DFT results

[HSE06 on r2SCAN+rVV10 geometries] polar orthorhombic HfO2 (space group Pca2_1) with 6.25% of the cations replaced by Sc and 3.12% by Mo, stress-free, single Hf29Sc2MoO64 special quasirandom structure, collective polarization reversal through the Pbcm intermediate with oxygen crossing the cation planes: calculated band gap (at the transition state) = 3.09 eV
[HSE06 on r2SCAN+rVV10 geometries] Pca2₁ Hf0.5Zr0.5O2 with 3.12% Ba on cation sites, compensated by vacancies on 1.56% of O sites, coherent with the (111) plane of the polar phase at 0% biaxial strain, in its own most stable orientation, one SQS supercell (Zr16Hf15BaO63) (remark: not checked against measurements): calculated band gap (counting any defect levels) = 5.40 eV